Calculations on GaAs(110) slab, initially bare, with Br surface coverage of 5.9 atoms per square nanometre (1.35 nm² surface cell) with r²SCAN+rVV10 (remark: a rebuilt layer, which a real surface needn't reach; from a provisional projection) yield a mean pre-modification ICOHP of the unbroken back bonds to As for a lifted surface Ga atom that binds 2 added Br of -5.55 eV and a mean ICOHP per surviving Ga–As back bond on the modified surface (lifted surface Ga bonded to 2 of the added Br atoms) of -4.69 eV.